| Crystal | Case | Method | Minimum Ti–O bond length [Å] | Longest Ti-O bond distance [Å] | Ti(surface)-N(adsorbate) bond distance [Å] |
|---|---|---|---|---|---|
| pristine (101) facet of anatase TiO2 | surface Ti atom (bonded to 5 O, and to N of the adsorbate; 0.7 Å below the adsorbate-free surface's top heavy atom) beside intact adsorbed pyridine, areal coverage of 0.86 per square nanometer | r2SCAN+rVV10 | 1.84 | 2.04 | 2.27 |